DFT results

Si(111):H (1 H per top Si), etch step (*Si)2Si(OH)2 + H2O(g) → (*Si)Si(OH)3 + *SiH (H2O breaking the Si-Si back bond; once the site has reacted with 1 H2O), 1.15 nm² slab model | r²SCAN+rVV10 (remark: this method missed its lab check on barriers) | activation barrier (from the adsorbed state): 1.32 eV | transition-state energy (relative to the separated reactants): 0.83 eV | reverse barrier: 1.57 eV
amorphous SiO₂ surface with an OH density of 4.1 nm⁻², reaction O-H* + SiH3Cl → O-SiH2Cl* + H2, slab cell with a surface area of 1.45 nm² | r²SCAN+rVV10 (remark: this method missed its lab check on barriers; one patch of a glass that a learned potential made; the slab has a lower form) | activation barrier (from the adsorbed state): 1.15 eV | transition-state energy (relative to the separated reactants): 0.61 eV
otherwise hydrogen-terminated Si(001) 2x1 surface, reaction SiH3CH3(g) → SiH3* + CH3* (dissociative adsorption; SiH3 goes to the Ge atom and CH3 to the Si atom) at the two atoms of one dimer (bare Si and bare Ge), lateral cell area of 2.36 nm² | ωB97M-V//r²SCAN+rVV10 (remark: r2SCAN+rVV10 missed its lab check on barriers) | activation barrier (from the adsorbed state): 1.43 eV | transition-state energy (relative to the separated reactants): 0.80 eV | reverse barrier: 3.11 eV | overall barrier (largest rise from any state to a later one): 1.43 eV
β-Si₃N₄(0001) surface with 6.0 Cl atoms and 6.0 NH groups per nm², reaction Mo(CO)6 → Mo(CO)5* + CO, slab cell with a surface area of 1.50 nm² | rev-vdW-DF2//r²SCAN+rVV10 (remark: r2SCAN+rVV10 missed its lab check on barriers) | activation barrier (from the adsorbed state): 1.57 eV | transition-state energy (relative to the separated reactants): 1.25 eV